Calculated properties

We ran DD-RSH-CAM on a Ce dopant on a Ga site (Ce_{Ga}) in alpha-Ga₂O₃ (remark: less sure for a partly filled d or f shell; the carriers may be the host's own; a charge may not be stable; the host's gap may be too wide; not checked against measurements) and found that its transition level above valence band (+2/+1) is 1.26 eV and its transition level below conduction band (+2/+1) is 4.63 eV. When the gas-phase protolysis TaH2Cp2F + HF → TaHCp2F2 + H2 is calculated with ωB97X-D3(BJ), the H-H distance (new bond in the second product) is 0.76 Å and the H-H Mayer bond order (new bond in the second product) is 1.00. We ran HSE06 + one-dimensional multiphonon theory on a Ta interstitial defect (Taᵢ) in beta-Si₃N₄ (P6₃/m, #176) (total magnetic moment 0 μB for q = -1 and 1 μB for q = -2, metastable configuration at q = -1) (remark: one charge is never the lowest (negative U); a lower electronic state was found; the same atoms are lower as another defect; other routes probably dominate; depends on where the coupling is taken; such values missed their lab check badly, and real capture can be far faster) and found that its direct multiphonon capture cross-section at 300 K (electron capture at charge -1) is 1.1e-21 cm², its direct multiphonon capture cross-section at 150 K (electron capture at charge -1) is 8.8e-23 cm², its direct multiphonon capture cross-section at 450 K (electron capture at charge -1) is 5.9e-21 cm², its direct multiphonon capture coefficient at 300 K (electron capture at charge -1) is 1.5e-14 cm³/s and its activation energy of the capture cross-section near 300 K (electron capture at charge -1) is 0.10 eV. We ran r²SCAN+rVV10 on the band of the O-H stretch of weakly hydrogen-bonded OH bonded to Si (one mode per cell) at the reacting site before the step O-MoOCl3* + H2S → O-MoOCl2(SH)* + HCl (earlier: MoOCl4 binds at O-H and loses Cl as HCl) on (101)-oriented alpha-cristobalite SiO₂ with 4.9 Q3 Si-OH surface sites per nm² (1.6 nm² supercell) and found that its mean length of the stretching bonds is 0.962 Å, its Cartesian force constant between the bond's two atoms (along the bond) is 49.3 eV/Å² and its hydrogen-bond length from H to Cl is 2.69 Å. When CH2OH adsorbed on Mo(110) precovered with 2.9 (CH3)3CN per nm² (1.75 nm² cell) is calculated with RPBE//rev-vdW-DF2 (remark: the same calculation in rev-vdW-DF2 missed its lab check on clean surfaces), the formation energy (against CH4(g), H2O(g) and H2(g)) is 1.99 eV. We ran HSE on Zr on Hf's site next to interstitial Cu in monoclinic HfO2 (P21/c) (charge 0, spin 1/2, about C1 symmetry, nucleus: Hf with 7 O at 2.04 to 2.25 Å, 3.41 Å from the atom with the most spin) (remark: this charge is never the stable one) and found that its net spin on the atom (in its Voronoi cell) is 0.011 electrons, its net s spin on the atom (in its PAW sphere) is 0.001 electrons and its net d spin on the atom (in its PAW sphere) is 0.010 electrons. We ran DD-PBE0 on HSE06 geometries on a H interstitial defect adjacent to an Al dopant on a Zr site (Hᵢ–Al_{Zr}) in monoclinic ZrO₂ (charge -1, spin 1/2, about C1 symmetry, nucleus: Zr with 7 O at 2.03 to 2.31 Å, 3.92 Å from the atom with the most spin) (remark: hardly checked against measurements for such a metal; this charge is never the stable one; much of the isotropic part may be the PAW potential's error; the isotropic part is numerically unsure by about 3 MHz; the orbital term is left out, and may be large; the isotropic part lacks core polarization) and found that its isotropic ⁹¹Zr hyperfine coupling a is 6.36 MHz. We ran r²SCAN on HfO₂ (polar orthorhombic, No. 29) doped with Al and W on 6.25% and 3.12% of the cation sites respectively (zero pressure, one Hf₂₉Al₂WO₆₄ SQS) (remark: not checked against measurements) and found that its mean optical permittivity is 4.70. When a free-standing 0.76 nm diameter [100] nanowire of ScAl (Pm-3m) (8 atoms per repeat, as Al4Sc4) is calculated with PBEsol on rescaled r²SCAN geometries (remark: this method missed its lab check on elements' work functions), the work function is 3.65 eV. When a Si atom (in C8H20N2Si; bonded to 2 N, and to 2 Ir of the surface) of reacted SiH2(NEt2)2 (split into C8H20N2Si (on Ir) and 2 × H (on Ir)) on bare Ir(111) (coverage 0.63 per nm²) is calculated with r²SCAN on r²SCAN+rVV10 geometries (remark: other products may be lower), the Bader charge of Si (ground state) is 2.45 e, the Bader charge of Si (with the core hole, counting its charge) is 1.52 e and the adsorbate's gain of Bader electrons with the core hole (which overstates the charge transfer) is 1.65. We ran r²SCAN+rVV10 on the reaction H2O(g) → OH* + H* (dissociative adsorption; OH goes to the In atom and H to the N atom) at two top atoms that face each other across a trough (bare In and bare N) on clean InN(10-10) (1.61 nm² cell) (remark: this method missed its lab check on barriers; no saddle was found; the barrier from the intact adsorbed state is unknown) and found that its activation barrier (from the start of the path) is 0.00 eV. When a Zn atom (neighbours O at 1.91, 1.93 and 2.00 Å; nearest metal Zn at 2.78 Å; 2.27 Å from the defect) at an O vacancy holding one H (charge 0; as H on metal; the missing O was bonded to 1 In and 2 Zn; nearest metals Zn at 1.6 Å, In at 2.1 Å, Zn at 2.3 Å, In at 2.9 Å and Zn at 3.4 Å) in amorphous indium zinc oxide with an atomic In:Zn ratio of 1:1 is calculated with LAK on r²SCAN geometries (remark: a learned potential made the glass; this form is never the stable one in HSE06), the net s spin on the atom (in its PAW sphere) is 0.023 electrons, the net p spin on the atom (in its PAW sphere) is 0.038 electrons and the net d spin on the atom (in its PAW sphere) is 0.015 electrons. We ran HSE06 on r²SCAN geometries on a Zn atom (bonded to 3 O; to 4 O without the defect; 2.14 Å from the defect) at an O vacancy with two H 3.4 and 5.8 Å away (charge +2; as one H on metal and a hydroxyl; the missing O was bonded to 2 Ga and 1 Zn; the metals nearest to the vacant site are Ga at 1.7 Å, Ga at 2.0 Å, Zn at 2.2 Å, Ga at 3.3 Å and Zn at 3.4 Å) in amorphous Ga-Zn oxide (Ga:Zn = 2:1) (remark: such values missed their lab check; a learned potential made the glass; includes a lasting rearrangement of the glass) and found that its quadrupole coupling C_Q of ⁶⁷Zn is 52.0 MHz. When the band of the Si-Si stretch of SiH2 bonded to two Si (mixed with the Si-Si stretch of SiH3 bonded to Si; one mode per cell) at the reacting site after the step Si2H6(g) → Si2H5* + H* (at the two atoms of one dimer (bare Si and bare Si)) on otherwise H-covered Si(001)-2×1 (2.4 nm² cell) is calculated with r²SCAN+rVV10 (remark: not checked against measurements; the product may have lower forms), the infrared intensity (per cell, field normal to the surface) is 0.2 km/mol. We ran PBEsol + Landauer transport on Mn-for-Si substitution at the (111) twin boundary of MnP-structure NiSi (solute coverage of 2.63 nm⁻²) (remark: the same calculation in r2SCAN missed its lab check on pure metals' clean boundaries; the solute hardly binds there; the solute's site lies off the boundary plane; the solute changed the boundary's structure; what a magnetic solute adds depends strongly on the functional; may not be converged) and found that its specific resistance added to the clean boundary's is 0.29 fΩ m², its specific resistance is 1.76 fΩ m², its mean electron reflection probability is 52.2 % and its Landauer conductance per area is 0.2965 ×10¹⁵ S/m². When N diffusion along the coincidence interface of Ru(0001) with N-terminated wurtzite AlN(000-1) (periodic interface cell with 4:3 surface cells, 30° between the lattices, AlN strain 0.5% × 0.5%) is calculated with GGA-PBEsol (remark: the same calculation in r2SCAN missed its lab check; an idealized interface), the activation energy including any defect formation (along [2-1-10]) is 1.35 eV, the activation energy including any defect formation (along [01-10]) is 1.35 eV, the activation energy in the easiest direction minus the bulk's is 0.28 eV and the activation energy in the easiest direction minus the bulk's, plus the segregation energy is -0.32 eV. We ran DD-r²SCAN on a Cu dopant on a Ti site (Cu_{Ti}) in rutile (TiO₂) (overall spin moment 2 μB when the defect charge is -1, 1 μB when it is -2) (remark: depends on the cell's size; such values missed their lab check) and found that its emission width at 0 K (electron capture at charge -1) is 0.44 eV. When the sublimation 1/2 In2(C12H26N2O2)2(Me)2(s) → InC13H29N2O2(g) (C12H26N2O2 has SMILES CN(C)CCN(CC(C)(C)[O-])CC(C)(C)[O-]) (molecular crystal, space group P21/c, 2 formula units per primitive cell, hypothetical packing copied from the Al analogue) is calculated with PBE0-D4//rev-vdW-DF2 (remark: the same calculation in rev-vdW-DF2 missed its lab check on differences between like compounds), the static sublimation energy (no vibrations) is 141.5 kJ/mol and the sublimation enthalpy at 298 K (estimated as the static energy minus 2RT) is 136.6 kJ/mol. We ran LAK with a full core hole on r²SCAN geometries on an O atom (neighbours Ga at 1.93 Å (which has 4 O), In at 2.11 Å (5 O), In at 2.21 Å (6 O), In at 2.24 Å (6 O)) in amorphous indium gallium oxide with an atomic In:Ga ratio of 3:1 (undefected host, quenched structure no. 5, broadening width 1 eV, energies corrected to reproduce the experimental peak in ZnO) (remark: such values missed their lab check; a learned potential made the glass) and found that its onset of the O K-edge absorption (where the cross-section reaches 0.25 Mb) is 532.34 eV, its centroid of the O K-edge absorption (over 528 to 548 eV) is 538.26 eV, its peak energy of the O K-edge absorption (1st of 2 peaks) is 533.9 eV and its peak energy of the O K-edge absorption (2nd of 2 peaks) is 538.9 eV. We ran HSE06 on r²SCAN geometries on the nearest metal to an H on metal at an O vacancy holding one H (charge +1) in amorphous In-Ga-Zn oxide (In:Ga:Zn = 4:1:1) (remark: such values missed their lab check; a learned potential made the glass) and found that its size of the quadrupole coupling C_Q of ⁷¹Ga (mean over 6 sites where that is Ga) is 18.0 MHz, its size of the quadrupole coupling C_Q of ⁷¹Ga (lowest of 6 sites where that is Ga) is 9.2 MHz, its size of the quadrupole coupling C_Q of ⁷¹Ga (highest of 6 sites where that is Ga) is 29.7 MHz and its scatter (1σ) of the size of the quadrupole coupling C_Q of ⁷¹Ga (over 6 sites where that is Ga) is 8.6 MHz. We ran PBEsol on HSE06 geometries on a Zn dopant on an Al site adjacent to a Be dopant on an Al site (Zn_{Al}–Be_{Al}) in Al1 N1 (charge +1, spin 3/2, about Cs symmetry, nucleus: Al with 4 N at 1.87 to 1.90 Å, 1.89 Å from the atom with the most spin, mean of 2 alike) (remark: a lower, rearranged state exists; a state with opposed spins is lower; the ground state is unsure; not a gapped ground state in this method; the isotropic part lacks core polarization) and found that its isotropic ²⁷Al hyperfine coupling a is -7.38 MHz and its axial ²⁷Al hyperfine coupling b (A∥ = a + 2b) is 0.31 MHz. When a C atom (bonded to 3 Si at 1.78 Å; 2.0 Å from the defect's centre; 3.2 Å into the 4H-SiC from the interface at the C face (000-1) of 4H-SiC) at a Si vacancy (charge -3; spin moment 1 μB; 3.8 Å into the 4H-SiC from the interface at the C face (000-1) of 4H-SiC) in a stack of SiO₂/4H-SiC (polar faces) is calculated with HSE06 ΔSCF (remark: atoms' shifts narrowly missed their lab check; one small model of the interface; the mean of any spin-split line), the core-level C 1s binding-energy shift (relative to the same atom without the defect) is -3.22 eV. We ran HISS on a near-interface V_O–N defect in the a-SiO₂/β-Ga₂O₃(2̄01) stack (1.0 Å on the β-Ga₂O₃ side of interface 1) (remark: one site in one model; shallow levels aren't counted; the passivant doesn't stay bonded at the defect; includes a wider rearrangement of the stack; a more oxidized form may be more stable) and found that its stable charge with the Fermi level at the VBM of β-Ga2O3 is 5 e and its stable charge with the Fermi level at the CBM of β-Ga2O3 is -1 e. When the gas-phase reaction of dicarbonyl(cyclopentadienyl)ethylruthenium with CH₃SH to form Ru(C₂H₅)(CH₃S)(CO)₂ and cyclopentadiene is calculated with PW6B95-D3(BJ)//ωB97X-D3(BJ) (remark: the same calculation in ωB97M-V missed its lab check on activation energies; the saddle lies below the separated products; part of the path wasn't followed, so the barrier may be higher), the activation enthalpy at 298 K (from separated reactants, singlet path) is 112.9 kJ/mol.